formula, case, method, remark, result
amorphous HfO2 with 6.7 OH/nm², "reaction [C6H13S]* + HfCp(NMe2)3 → NMe2* + [C6H13S]Hf(C5H5)(NMe2)2 (HfCp(NMe2)3 = (cyclopentadienyl)tris(dimethylamido)hafnium) at a full inhibitor layer of hexanethiol (bound by HexSH + OH* → C6H13S* + H2O; 4.2 per nm²), less one molecule per cell,, 1.19 nm² cell", rev-vdW-DF2//r2SCAN+rVV10, not checked against measurements; one patch of a glass that a learned potential made, reaction energy (from the separated reactants to the adsorbed products) -0.76 eV; reaction energy (from the separated reactants to the separated products) 0.04 eV
OSG network (SiCOH) of composition Si27C18O45H54 with 1.5 silicon atoms per CH3 group, "reaction Si-CH3 + H2 → Si-H + CH4 of one molecule with one Si-CH3 bond, at one 1.83 Å bond picked as typical, with the attacked Si bonded to 3 O and 1 C, and the leaving C to 3 H and 1 Si at angles of 109°, 110° and 113° to the bond", rev-vdW-DF2 on r2SCAN+rVV10 geometries, the same calculation in r2SCAN+rVV10 missed its lab check on reaction energies; the glass is a bond-switching model, "reaction energy (from the free gas and the empty glass, with the by-product removed to the gas, negative if favourable) -0.03 eV"